r2SCAN gives the (010) surface plane of triclinic Lu7SnW11SbO48 (space group P1) a surface energy per unit area of 0.46 J m⁻².
r2SCAN gives the (0001) surface plane of rhombohedral Pd20Te7 (space group R-3) a surface energy per unit area of 0.85 J m⁻².
r2SCAN predicts that the (0001) surface plane of trigonal Ca2Mg12Mn4Rh9Pd8 (space group P-3m1) has a surface energy per unit area of 0.25 J m⁻².
r2SCAN gives the (141) surface of Mn4AlB4 (space group Immm) a surface energy per unit area of 2.32 J m⁻².
r2SCAN predicts that the (101) surface plane of monoclinic Sr11GdBi11Cu12MgS36 (space group Pm) has a surface energy per unit area of 0.44 J m⁻².
r2SCAN gives the (11-20) surface plane of rhombohedral ThTaN3 (space group R3c) a surface energy per unit area of 1.60 J m⁻².
r2SCAN predicts that the (112) surface plane of monoclinic Zr4W3Mo3Re2 (space group C2/m) has a surface energy per unit area of 3.07 J m⁻².
r2SCAN gives the (103) surface plane of tetragonal Nb2Re (space group I4/mmm) a surface energy per unit area of 2.81 J m⁻².